## P63mc AlN(10-10) on Fm-3m NbN(100)
r2SCAN+rVV10 results
remark: an idealized interface; this method failed its lab check
inverse interface capacitance with frozen ions: -1.1 m²/F
added equivalent oxide thickness with frozen ions: -0.4 Å

## LaOF(001) (P4/nmm)/HfN(100) (Fm-3m) junction
r2SCAN+rVV10 results
remark: an idealized interface; this method failed its lab check
inverse interface capacitance with frozen ions: -2.4 m²/F
added equivalent oxide thickness with frozen ions: -0.8 Å

## Al2O3(0001) (R-3c)/Ni(111) (Fm-3m) junction
r2SCAN+rVV10 results
remark: an idealized interface; this method failed its lab check
inverse interface capacitance with frozen ions: -2.5 m²/F
added equivalent oxide thickness with frozen ions: -0.8 Å

## Al2O3(100) (C2/m)/NiAl(110) (Pm-3m) junction
r2SCAN+rVV10 results
remark: an idealized interface; this method failed its lab check
inverse interface capacitance with frozen ions: 0.4 m²/F
added equivalent oxide thickness with frozen ions: 0.1 Å

## β-Si3N4 on Si(111)
r2SCAN+rVV10 results
remark: an idealized interface; not checked against measurements
inverse interface capacitance with frozen ions: 12.8 m²/F
added equivalent oxide thickness with frozen ions: 4.4 Å

## BaF2(111) (Fm-3m)/WSi2(110) (I4/mmm) junction
r2SCAN+rVV10 results
remark: an idealized interface; this method failed its lab check
inverse interface capacitance with frozen ions: -0.7 m²/F
added equivalent oxide thickness with frozen ions: -0.2 Å

## Pm-3m BaZrO3(100) on Fm-3m TiC(100)
r2SCAN+rVV10 results
remark: an idealized interface; this method failed its lab check
inverse interface capacitance with frozen ions: 0.2 m²/F
added equivalent oxide thickness with frozen ions: 0.1 Å

## SiC2N4(100) (Pn-3m) (distorted by relaxation)/WSi2(001) (I4/mmm) junction
r2SCAN+rVV10 results
remark: an idealized interface; this method failed its lab check
inverse interface capacitance with frozen ions: -2.9 m²/F
added equivalent oxide thickness with frozen ions: -1.0 Å